Computed values

a-InGaZnO₄ (cooling rate 3 K/ps), O atom (bonded to 2 In, 1 Ga and 1 Zn at 1.93 to 2.24 Å), quenched sample no. 5, free of defects by r2SCAN (remark: such values missed their lab check; a learned potential made the glass; the sign means little, as η is near 1) => ¹⁷O quadrupole coupling constant (C_Q) -1.95 MHz, EFG asymmetry parameter η 0.96